Computed values

a-SiCN:H with 39 at.% H (modeled as Si$_{36}$N$_{22}$C$_{28}$H$_{54}$), reaction Si-CH3 + CH3OH → Si-OCH3 + CH4 of one molecule with one Si-CH3 bond, at one 1.86 Å bond picked for a low product, with the attacked Si bonded to 1 H, 2 N and 1 C, and the leaving C to 3 H and 1 Si at angles of 105°, 107° and 120° to the bond, with the molecule beside it, before it reacts by r2SCAN+rVV10 (remark: the glass is a bond-switching model) => Si–C distance (attacked atom to leaving atom) 1.85 Å, d(Si–O) between the attacked atom and the O from the molecule 4.42 Å, distance between the O of the molecule and the transferred H 0.98 Å, distance between the leaving C and the transferred H 3.34 Å
organosilicate glass (SiCOH) with CH3/Si = 1 (Si$_{22}$C$_{22}$O$_{33}$H$_{66}$ model), reaction Si-CH3 + H2O → Si-OH + CH4 of one molecule with one Si-CH3 bond, prior to cleavage of a single 1.84 Å Si–C bond chosen for a low-lying transition state, molecule next to it, target Si bearing 3 O and 1 C, departing C bearing 3 H and 1 Si at 111°, 111° and 112° to that bond by r2SCAN+rVV10 (remark: the glass is a bond-switching model) => Si–C distance (attacked atom to leaving atom) 1.84 Å, d(Si–O) between the attacked atom and the O from the molecule 3.92 Å, distance between the O of the molecule and the transferred H 0.97 Å, distance between the leaving C and the transferred H 3.36 Å
amorphous SiOC (9 at.% C, no H, modeled as Si$_{42}$C$_{10}$O$_{64}$), reaction Si-C + HF → Si-F + H-C of one molecule with one Si-C bond, at one 2.05 Å bond picked for a low transition state, with the attacked Si bonded to 2 O and 2 C, and the leaving C to 4 Si at angles of 100°, 101° and 113° to the bond, with the molecule beside it, before it reacts by r2SCAN+rVV10 (remark: the glass is a bond-switching model) => Si–C distance (attacked atom to leaving atom) 2.04 Å, d(Si–F) between the attacked atom and the F from the molecule 3.90 Å, distance between the F of the molecule and the transferred H 0.95 Å, distance between the leaving C and the transferred H 4.41 Å
SiOCN glass (H atomic fraction 11%, model stoichiometry Si$_{40}$O$_{40}$N$_{18}$C$_{10}$H$_{14}$), reaction Si-C + HF → Si-F + H-C of one molecule with one Si-C bond, at one 1.86 Å bond picked as typical, with the attacked Si bonded to 2 O, 1 N and 1 C, and the leaving C to 2 H and 2 Si at angles of 109°, 110° and 112° to the bond, with the molecule beside it, before it reacts by r2SCAN+rVV10 (remark: the glass is a bond-switching model) => Si–C distance (attacked atom to leaving atom) 1.85 Å, d(Si–F) between the attacked atom and the F from the molecule 3.47 Å, distance between the F of the molecule and the transferred H 0.95 Å, distance between the leaving C and the transferred H 2.80 Å